Task: estimate the r2SCAN result for BaSrRhGe (R3m) (-1% biaxial strain in the (0001) plane).
Answer: ε_⊥ (normal to the (0001) plane) 0.285 %

Task: estimate the SCAN result for LaPt2Al2 (#129) (remark: doubtful: it includes the strain energy of another functional's geometry).
Answer: ΔE_f -1.38 eV/atom